Computed values

Compound  Space group  System  Functional  Remark  Result
LuOBiS₂  P4/nmm  -  PBE+D3(BJ)-ATM  -  m_h* (harmonic average over directions) 0.205 mₑ
perovskite CdCsF₃  -  (001) biaxial strain, ε = -1.6%  GGA-PBEsol  -  calculated min. direct gap 4.511 eV
TiHfCSi  R3m  (0001) biaxial strain, ε = +1.5%  GGA-PBE  -  V/N 14.7 Å3/atom
AlCuCs₂Cl₆  Fm3̄m  at the lattice parameters of Cs₂CuAlBr₆  r²SCAN  -  calculated bandgap energy 1.17 eV
Ga₃InP₃As  Cm  -  GFN1-xTB (tight binding)  -  V/N 23.3 Å3/atom
PtSnS₂Se₂  P3̄m1  -  rev-vdW-DF2  -  lowest optical phonon frequency at Γ (imaginary shown as negative) 25.46 cm-1
Ni₉Fe₂Mn  Cmmm  (001) biaxial strain, ε = -1%  PET-OMat-S (machine-learned potential)  -  total energy per atom referenced to zero strain 1.694 meV atom⁻¹; mean biaxial stress (tension positive) -2.502 GPa
GaAlN2  P3m1  -2.4% biaxial strain in the (0001) plane  HSE06@PBE  -  calculated min. direct gap 4.121 eV
CdBr₂  -  ultrathin sheet, at the lattice parameters of HgBr₂  HSE06@PBE  -  calculated bandgap energy 4.29 eV
wurtzite GaSb  P63mc  started as wurtzite  PET-MAD-S 1.6 (machine-learned potential)  -  relative energy vs. the Pm3̄m polymorph -500.7 meV atom⁻¹
WNbTe₄  P6̄m2  +2% uniaxial deformation along [11̄00]  rev-vdW-DF2  -  mean transverse strain ε_trans -0.500 %
BC₂As  Pmm2  -  LDA  -  V/N 9.0 Å3/atom
Sn₂GeSi₃N₈  Pm  (001) biaxial strain, ε = +1.2%  GGA-PBEsol  -  unit cell dimension a 8.083 Å; b 3.130 Å; length of lattice vector c 7.975 Å; calculated density 4.737 g/cm^3; mean nearest-neighbour distance 1.795 Å; smallest first-neighbour distance of tin 1.965 Å
marcasite-type OsP₂  -  -0.8% uniaxial deformation along [010]  GGA-PBE  without LO-TO splitting  highest Γ-point phonon frequency 530 cm-1
NiAs-type AlP  -  -  GFN1-xTB (tight binding)  without LO-TO splitting  highest Γ-point phonon frequency 272 cm-1
Cd₂Pb₃MgO₆  P4mm  P = 3 GPa  rev-vdW-DF2  -  calculated min. direct gap 1.321 eV